Calculated properties

According to HSE06 hybrid DFT, KCs2HTe2O8 (space group C2/m) has a formation energy from the elements of -1.24 eV/atom.

According to DFT-LDA, GaCd2AgS4 (space group Pm) (on the lattice of AgCd2GaSe4) has a theoretical bandgap of 0.00 eV. Experimentally, unstrained GaCd2AgS4 (orthorhombic, Pmn21) has an optical gap of 2.15 eV (300 K).

At the SCAN level, CS2 (space group Cmce) (at 1.5 GPa) shows a theoretical Eg (direct) of 2.854 eV.

At the HSE06 hybrid DFT level, TaTiScO6 (space group P-31c) shows a theoretical Eg (direct) of 4.769 eV and a harmonic average of the effective mass of holes over crystal directions of 1.129 m_e.

According to GLLB-SC, iodide of Millon's base (Hg2NI) has an electron effective mass m* of 0.19 m_e.

At the DFT-LDA level, Zn3HgS3Te (space group R3m) (+1.6% biaxial strain in the (0001) plane) shows a theoretical bandgap of 0.00 eV.

At the WC level, Am (americium) (space group I4/mmm) shows a density of electronic states g(E) within roughly 0.4 eV on either side of the Fermi level of 1.797 states/eV per atom and a highest spin magnetic moment among all atomic sites of 5.912 μB.

At the GGA-PBEsol level, Co3Sc6AsP2 (space group C2) (at 5 GPa) shows a theoretical bandgap of 0.00 eV.

According to SevenNet-0 (machine-learned potential), AgCuNi12Zn2 (space group Cmmm) has a mean atomic volume of 11.5 Å^3/atom.

At the GGA-PBEsol level, Mg2Ir3Ga (space group R-3m) (on the lattice of Mg2Co3Ga) shows a bulk modulus B of 369 GPa.

According to GGA-PBEsol, W6Ta2Ti (space group P-31m) has a mean atomic volume of 16.0 Å^3/atom.

At the r2SCAN meta-GGA level, WMnPbO6 (space group P312) (spins up-up-down-down) shows a magnetic moment per atom of 0.00 Bohr magnetons per atom.

At the GGA-PBEsol level, MgTaRuPt (space group F-43m) shows a formation energy from the elements of -0.44 eV/atom.

According to MACE-MPA-0 (machine-learned potential), MgIr2C6 (space group Cmmm) has a mean atomic volume of 12.9 Å^3/atom.

At the HSE06 hybrid DFT level, Sr2AgO2I (space group R-3m) shows a strong optical absorption onset E_onset at 10 μm⁻¹ of 4.083 eV, a reflectance (589 nm) of 11.60 %, a real part of the complex refractive index at 589 nm of 2.033, an extinction coefficient k at 589 nm of 0.000, a real part of the complex refractive index at 193 nm of 2.232 and an extinction coefficient k at 193 nm of 0.546.

According to r2SCAN meta-GGA, Al4N2PAs (space group Cm) has a theoretical bandgap of 0.00 eV.

According to HSE06 hybrid DFT, In3Ga2P2As3 (space group Imm2) (-1.2% biaxial strain in the (010) plane) has a theoretical bandgap of 1.03 eV.

According to mBJ, SnCaTeO6 (space group P312) has a harmonic average of the effective mass of holes over crystal directions of 4.526 m_e.

According to GGA-PBEsol, PdPtGeSi (space group Pm) has a formation energy from the elements of -0.59 eV/atom.

At the optB86b-vdW level, Na2MnI6 (space group Fm-3m) shows a density of electronic states g(E) within roughly 0.2 eV on either side of the Fermi level of 0.365 states/eV per atom, a spin polarization P close to the Fermi level of 21.38 % and a highest spin magnetic moment among all atomic sites of 3.265 μB.

According to GGA-PBEsol, PbZn8 (space group I4/mmm) has a density of electronic states g(E) within roughly 0.2 eV on either side of the Fermi level of 0.286 states/eV per atom.

According to HSE06+D3(BJ), Hf3TiSe8 (space group R-3m) (on the lattice of Hf3TiS8) has a theoretical bandgap of 0.00 eV.

According to GGA-PBEsol, Co4RuMnSc2C2 (space group I4/mmm) has a magnetic moment per atom of 0.29 Bohr magnetons per atom.

According to GGA-PBEsol, normal spinel magnesium orthostannate (space group Fd-3m) (remark: without LO-TO splitting) has a highest phonon wavenumber at q = 0 (without LO–TO splitting) of 700 1/cm.